DFT results

Compound, Symmetry, Case, Functional, Remark, Result
(1 0 0) ThCr2Si2-type ErFe₂Ge₂ surface, I4/mmm, 3.9 Å thick layer, PBEsol+DMFT, -, largest long-lived d-shell local moment in the paramagnetic state 1.332 μ_B; max. instantaneous d moment 2.115 μ_B; quasi-particle mass in units of the bare band mass 3.045
InGa₅Sb₆, R3, "neutral Sb vacancy (VSb) (site 2 of 4), 24 atoms per supercell", r²SCAN, -, mean outward displacement of first-shell atoms from the defect site -0.405 Å; largest host-atom relaxation distance 2.071 Å
Y3SnC, R-3m, "O substituting for C, 1 in 7", r²SCAN, -, density of states N(E) averaged over approximately EF ± 0.4 eV 0.475 states/eV per atom
(1 0 1) Y₂ScCu₃ surface, P4/mmm, 9.6 Å thick layer, HSE06, -, electron work function 3.46 eV
(1 0 0) K₂CdGeSe₄ surface, I-4, 3.8 Å thick layer, GGA-PBEsol, -, electron affinity (EA) 3.50 eV
MgZn7S4Se4, P3m1, -, r2SCAN0, -, calculated largest gap near EF 3.738 eV; calculated highest occupied to lowest unoccupied eigenvalue gap 3.738 eV
CdO, P3m1, "Cd-site Al (AlCd) (site 2 of 6), 1 out of 24", GGA-PBEsol, doubtful, total spin magnetic moment of the cell 0.378 μ_B; highest spin moment of any atom 0.009 μ_B
Rb2MgCl2Br2, I4/mmm, -, vdW-DF-cx, -, harmonic mean of the directional hole effective masses 2.027 m_0
Ca₃Sn₅GeP₆, Cm, -, rev-vdW-DF2, -, "density of states N(E) averaged over approximately EF ± 0.4 eV 0.124 states/eV per atom; energy of mixing ΔE_mix (reference states: CaGe₂P₂ and CaSn₂P₂, both in space group R-3m) 4.215 meV per atom"
Bi2Te3-type In₂Te₃, -, "In-site Cu (CuIn), 1 out of 14", HSE06+D3(BJ), -, energy of substitution 1.47 eV
(1 1 0) RuPt₅ surface, P4/mmm, 5.8 Å thick layer, GGA-PBEsol, -, electron work function 5.61 eV
NbWMo2Te8, P-6m2, "I substituting for Te (site 4 of 4), 1 in 32", r²SCAN, "doubtful: the cells may differ in a second way, such as a distortion that only some of them made, so their differences needn't come from the stated change", density of states N(E) averaged over approximately EF ± 0.4 eV 0.311 states/eV per atom